Simulation summary

Q: What does DFT (r2SCAN) give for Re substituting for Zn in spinel ZnGa2O4 (Fd-3m) (1 in 4)?
A: The substitutional energy is 7.27 eV.

Q: What does DFT (PBEsol) give for Mg replacing Al (next to 3 As and 1 P) in monoclinic In3Al3PAs5 (Pm) (1/6 substitution)?
A: The substitutional energy is 0.48 eV.

Q: What does hybrid DFT (HSE06) give for Hg substituting for Ga in CaGa2As2 (P63/mmc) (1 in 28) (remark: doubtful: it includes the strain energy of another functional's geometry)?
A: The substitutional energy is 0.94 eV.

Q: What does SG4 give for Sn substituting for Ta in 2H-TaSe2 (P63/mmc) (1 in 8) (remark: doubtful: it includes the strain energy of another functional's geometry)?
A: The substitutional energy is 3.25 eV.

Q: What does DFT (LDA) give for Cu replacing Zn in LiNbO3-type zinc metagermanate (R3c) (1/8 substitution) (remark: doubtful: it includes the strain energy of another functional's geometry)?
A: The substitutional energy is 2.41 eV.

Q: What does PET-OMat-S (machine-learned potential) give for Te replacing As in hexagonal Rb2NaAs (P63/mmc) (1/8 substitution)?
A: The substitutional energy is -1.53 eV.

Q: What does rev-vdW-DF2 give for Ta replacing Hf in tetragonal HfZr2Cu (P4/mmm) (1/8 substitution) (remark: doubtful: it includes the strain energy of another functional's geometry)?
A: The substitutional energy is 0.49 eV.

Q: What does SevenNet-0 (machine-learned potential) give for Co replacing Cu in orthorhombic Nb4Cu3 (Cmmm) (1/12 substitution)?
A: The substitutional energy is -0.17 eV.

Q: What does DFT (PBEsol) give for Te replacing Se (site 1 of 2) in orthorhombic Cd4SSe3 (Pmn21) (1/12 substitution)?
A: The substitutional energy is 0.46 eV.

Task: estimate the hybrid DFT (HSE06) result for Na replacing Ir in Cu3Au-type NbIr3 (1/24 substitution).
Answer: substitutional energy 4.24 eV

Task: estimate the MACE-MPA-0 (machine-learned potential) result for Hf substituting for Ta (site 1 of 2) in Ta4W5Mo (P4/mmm) (1 in 16).
Answer: substitutional energy 0.71 eV

Q: What does r2SCAN+rVV10+SOC give for As replacing Ge (next to 2 Ge and 2 Sn) in tetragonal SnGe (P-4m2) (1/16 substitution) (remark: doubtful: it includes the strain energy of another functional's geometry)?
A: The substitutional energy is 0.16 eV.

Task: estimate the r2SCAN+rVV10 result for Pd replacing Ag in orthorhombic silver(III) oxide (Ag2O3) (Fdd2) (1/12 substitution) (remark: doubtful: it includes the strain energy of another functional's geometry).
Answer: substitutional energy -0.62 eV

Task: estimate the OFR2 result for Cd replacing Ti in L12 TiPt3 (Pm-3m) (1/8 substitution) (remark: doubtful: it includes the strain energy of another functional's geometry).
Answer: substitutional energy 1.56 eV

Task: estimate the hybrid DFT (HSE06) result for Pd replacing Li in rhombohedral CsLi2BiBr6 (R-3) (1/6 substitution) (remark: doubtful: it includes the strain energy of another functional's geometry).
Answer: substitutional energy 3.06 eV

Task: estimate the MACE-MPA-0 (machine-learned potential) result for Ni replacing Ge in phenacite-type germanium nitride (1/18 substitution).
Answer: substitutional energy 3.62 eV

Q: What does AM05 give for Ge replacing Sb (site 2 of 2) in trigonal In3AlAs2Sb2 (P3m1) (1/8 substitution) (remark: doubtful: it includes the strain energy of another functional's geometry)?
A: The substitutional energy is 0.42 eV.

Task: estimate the DFT (PBEsol) result for Cd replacing Sb in hexagonal Hf4AlC2Sb (P-6m2) (1/4 substitution).
Answer: substitutional energy 0.19 eV

Q: What does hybrid DFT (HSE06) give for Mg replacing Zn in rhombohedral Sr3ZnPtO6 (R-3c) (1/4 substitution)?
A: The substitutional energy is -2.63 eV.

Task: estimate the r2SCAN+SOC result for Cu replacing Au in cubic Ca2AuAg (Fm-3m) (1/8 substitution).
Answer: substitutional energy 1.73 eV

Task: estimate the DFT (r2SCAN) result for Sr replacing Mg in tetragonal MgBeSn2As4 (I-4) (1/4 substitution).
Answer: substitutional energy 0.58 eV

Task: estimate the hybrid DFT (HSE06) result for Li replacing Ga in wurtzite gallium phosphide (1/18 substitution) (remark: doubtful: it includes the strain energy of another functional's geometry).
Answer: substitutional energy 2.66 eV

Task: estimate the DFT (r2SCAN) result for Sn replacing Al (site 1 of 3) in orthorhombic MgLa2Zn3Al4 (C222) (1/12 substitution).
Answer: substitutional energy 0.09 eV

Task: estimate the rVV10 result for As replacing S (site 4 of 5) in trigonal ZrMo3S5Te3 (P3m1) (1/20 substitution).
Answer: substitutional energy 2.14 eV

Task: estimate the r2SCAN+D3(BJ) result for Mg replacing Sc in tetragonal ScNb2Al (P4/mmm) (1/8 substitution).
Answer: substitutional energy 0.70 eV

Task: estimate the hybrid DFT (HSE06) result for Fe replacing W in beta-tungsten disilicide (1/9 substitution) (remark: doubtful: it includes the strain energy of another functional's geometry).
Answer: substitutional energy 1.44 eV

Task: estimate the hybrid DFT (HSE06) result for Zr substituting for Ti in TiNb3 (Fm-3m) (1 in 8).
Answer: substitutional energy 0.12 eV

Task: estimate the DFT (LDA) result for As substituting for Au (4-fold site) in Ni3Au3Te8 (R-3m) (1 in 6) (remark: doubtful: it includes the strain energy of another functional's geometry).
Answer: substitutional energy 0.63 eV

Q: What does hybrid DFT (HSE06) give for Cu replacing Pt in orthorhombic NbPtSi (Pnma) (1/8 substitution) (remark: doubtful: it includes the strain energy of another functional's geometry)?
A: The substitutional energy is 1.28 eV.

Q: What does vdW-DF2 give for Sn substituting for Sb in BiSbAs2 (R3m) (1 in 7)?
A: The substitutional energy is -0.11 eV.

Q: What does BLYP give for Zn substituting for Au in HfAuIn (Cmcm) (1 in 10) (remark: doubtful: it includes the strain energy of another functional's geometry)?
A: The substitutional energy is 0.89 eV.

Task: estimate the DFT (PBEsol) result for Ga replacing Si (site 2 of 4) in monoclinic Pd3NiSi4 (Pm) (1/16 substitution).
Answer: substitutional energy -0.15 eV